DFT results

RuAgF6 in R-3, #148, -1.2% uniaxial strain along [0001] by hybrid DFT (HSE06) => calculated band gap 2.42 eV
Sc2Ni2Zn in Immm, #71, -2.25% biaxial strain in the (010) plane by DFT (r2SCAN) => longest distance from Zn to its first shell of neighbours 2.463 Å, strain normal to the (010) plane 2.016 %
C6H13ClN2 in Cmc2_1, #36, at 2 GPa by HSE06+D3(BJ) => lowest optical phonon at the zone centre (negative if imaginary) 43.63 cm⁻¹
V10NbW in C2/m, #12, Immm order by HSEsol => calculated band gap 0.00 eV
CdSiN2 in I-42d, #122, -1.2% biaxial strain in the (001) plane by HLE17 => hole mass (harmonic mean over directions) 1.219 m_e
Ga3Al3N4As2 in P3m1, #156 by MACE-MPA-0 (machine-learned potential) => lowest optical phonon at the zone centre (negative if imaginary) 47.28 cm⁻¹
antimony trisulfide, two-dimensional crystal, +0.8% uniaxial strain along a shortest lattice vector by DFT (r2SCAN) => ionization energy 5.69 eV
EuFCl in P4/nmm, #129, -1% uniaxial strain along [001] by DFT (PBEsol) => largest spin moment on one atom 6.672 μB, energy relative to the unstrained cell 0.401 meV/atom, uniaxial stress, positive in tension -0.573 GPa
PuTe in Pm-3m by DFT (PBEsol) => density of states within about 0.2 eV of the Fermi level 2.257 states/eV per atom, mean Fermi velocity 0.919 10⁵ m/s, spin polarisation near the Fermi level 93.17 %, shear modulus (Hill average) 40.51 GPa, Young's modulus (Hill average) 102.0 GPa, elastic constant C11 120.9 GPa
Li2Ti3VO8 in P4332 by DFT (r2SCAN) (remark: not the ground state) => calculated band gap 0.18 eV
Ca2OsBiO6 in R-3, #148 by DFT-LDA => largest spin moment on one atom 1.354 μB
Sc8Ge4TeSe3 in R-3m, #166, on the lattice of Sc8Si4TeSe3 by DFT (r2SCAN) => density of states within about 0.4 eV of the Fermi level 0.189 states/eV per atom, Poisson's ratio (Hill average) 0.244, longitudinal speed of sound in a polycrystal 5.446 km/s, transverse speed of sound in a polycrystal 3.167 km/s, elastic Debye temperature 377.3 K
Cu2HgGeSe3Te in Aem2, #39 by DFT (r2SCAN) => formation energy -0.25 eV/atom
CdZnSi2O6 in P3m1 by MACE-MPA-0 (machine-learned potential) => elastic constant C11 -218.0 GPa, elastic constant C12 550.1 GPa, elastic constant C13 120.1 GPa, elastic constant C33 346.8 GPa, elastic constant C44 35.57 GPa
NaTlZn2P2 in P-3m1 by DFT (r2SCAN) => elastic Debye temperature 278.9 K
CdRhCo2C in P4/mmm, #123 by PBEsol+DMFT => largest lasting moment of a d shell in the paramagnet 0.605 μB, largest instantaneous moment of a d shell 1.499 μB, mass enhancement of the quasiparticles 2.399
Na2GaH5 in P4/mmm, #123, on the lattice of Na2AlH5 by SCAN => hole mass (harmonic mean over directions) 0.727 m_e
2H-YCuO2 in P6_3/mmc, #194 by hybrid DFT (HSE06) (remark: doubtful: two programs disagree under PBEsol) => extinction coefficient at 193 nm 0.614
Li3AsSSe3 in Cm, #8 by DFT (PBEsol) => hole mass (harmonic mean over directions) 0.969 m_e
Hg3SeTe2 in I-4m2, #119 by DFT (r2SCAN) (remark: without LO-TO splitting) => highest zone-center phonon frequency 147 cm-1
BaMn3O4 in Cmmm, #65 by DFT-LDA => density of states within about 0.2 eV of the Fermi level 0.475 states/eV per atom, spin polarisation near the Fermi level -56.63 %, largest spin moment on one atom 3.755 μB
ScCuNiGe2 in I-4m2 by DFT-LDA => calculated band gap 0.00 eV
CoRu2Sb in Fm-3m, #225, +3% biaxial strain in the (111) plane by SevenNet-l3i5 (machine-learned potential) => volume 15.2 Å³/atom
BaMnOsO6 in P312, #149, spins up-up-down by DFT (r2SCAN) => largest spin moment on one atom 2.620 μB